{"formula": "Sr2BiOsO6", "sg": "C2/m", "xc": "DFT-HSE06", "calculated least direct gap [eV]": 2.28}
{"formula": "B2Ru5Ta2V", "sg": "P4/mbm", "xc": "DFT-r2SCAN", "bulk modulus [GPa]": 305}
{"formula": "Y4Ag", "sg": "I4/m", "xc": "DFT-r2SCAN", "net magnetic moment [μB/atom]": 0.00}
{"formula": "InLa3Ni", "sg": "C2/m", "xc": "DFT-r2SCAN", "mean Bader charge (La) [e]": 0.96, "mean Bader charge (Ni) [e]": -1.44, "mean Bader charge (In) [e]": -1.45}
{"formula": "SrTe4Y2", "sg": "Pnma", "xc": "r2SCAN+rVV10 shifted to the HSE06 gap", "refractive index at long wavelengths": 2.76, "electronic permittivity": 7.60, "refractive index at 589 nm": 3.20, "birefringence at long wavelengths": 0.049, "birefringence at 589 nm": 0.152, "onset of direct absorption at 1 per μm [eV]": 2.14}
{"formula": "BGaRb2S4", "sg": "Fddd", "xc": "DFT-HSE06", "calculated least direct gap [eV]": 4.08, "calculated band gap with spin-orbit coupling [eV]": 3.94}
{"formula": "AgC2LuO6", "sg": "C2/c", "xc": "r2SCAN shifted to the HSE06 gap", "refractive index at long wavelengths": 1.77, "electronic permittivity": 3.12, "refractive index at 589 nm": 1.79, "birefringence at long wavelengths": 0.102, "birefringence at 589 nm": 0.108, "Abbe number": 53}
{"formula": "Cl2Fe2O3Te", "sg": "P2_1/m", "xc": "DFT-HSE06", "calculated least direct gap [eV]": 3.25, "calculated band gap with spin-orbit coupling [eV]": 3.21}
{"formula": "AgNb2", "sg": "Fmmm", "xc": "DFT-r2SCAN", "remark": "metallic, and in good metals electrons carry most of the heat", "bulk over shear modulus": 2.77, "longitudinal sound speed [km/s]": 4.88, "transverse sound speed [km/s]": 2.41, "mean sound speed [km/s]": 2.71, "Debye temperature [K]": 310, "minimum lattice thermal conductivity [W/(m K)]": 0.80}
{"formula": "AgAl5Zn6", "sg": "C2/m", "xc": "DFT-r2SCAN", "elastic constant (C44) [GPa]": 29.4, "elastic constant (C55) [GPa]": 40.4, "elastic constant (C66) [GPa]": 50.9, "elastic constant (C15) [GPa]": -11.8, "elastic constant (C25) [GPa]": -12.3, "elastic constant (C35) [GPa]": 21.7}
{"formula": "NaPSe4Zn", "sg": "I-4", "xc": "r2SCAN+rVV10", "mean electron effective mass [m_e]": 1.90}
{"formula": "Cu2O5V", "sg": "Pnnm", "xc": "DFT-r2SCAN", "largest spin moment within a sphere [μB]": 0.50, "best other order less best altermagnet [meV per magnetic atom]": -43}